Within DFT-r2SCAN, löllingite-type RuAs2 is found to have a specific heat at 300 K of 0.276 J/(g K).
Mobile holes (h⁺) in Cu2Al2TeS3 in #5 was studied in r2SCAN + SOC, where its Seebeck coefficient at 900 K (doping 1e+18 per cm³) equals 782 μV/K, its Seebeck coefficient at 900 K (doping 1e+19 per cm³) equals 584 μV/K, its Seebeck coefficient at 900 K (doping 1e+20 per cm³) equals 388 μV/K and its Seebeck coefficient at 900 K (doping 1e+21 per cm³) equals 206 μV/K.
Within DFT-r2SCAN, Hf6CoBi2 in #189 is found to have a phonon-limited resistivity at 300 K of 80 μΩ cm.
Within r2SCAN+U+rVV10, CoMn3O8 in #166 is found to have a vibrational free energy (50 K) of 83 meV/atom, a vibrational free energy (100 K) of 82 meV/atom, a vibrational free energy (200 K) of 77 meV/atom, a vibrational free energy (298 K) of 67 meV/atom, a vibrational free energy (600 K) of 2 meV/atom and a vibrational free energy (1000 K) of -138 meV/atom.